Crystal  Symmetry  Functional  Result
orthorhombic Ag$_{9}$Mg$_{3}$Y$_{2}$  No. 21  DFT (r2SCAN)  unscreened plasma energy of the conduction electrons 4.60 eV; minimum unscreened plasma energy over polarizations 4.48 eV; lowest plasmon energy ħω_pl 9.13 eV; negative of the ratio of the real to the imaginary part of the permittivity at 633 nm 1.4; α$_{s}$ (opaque sample) 27 %; daylight transmittance of a 10 nm film 39 %
hexagonal NiZr$_{6}$Si$_{2}$  No. 189  DFT (r2SCAN)  unscreened plasma energy of the conduction electrons 3.13 eV; minimum unscreened plasma energy over polarizations 2.16 eV; lowest plasmon energy ħω_pl 17.07 eV; α$_{s}$ (opaque sample) 42 %; daylight transmittance of a 10 nm film 22 %; hyperbolic window width 0.00 eV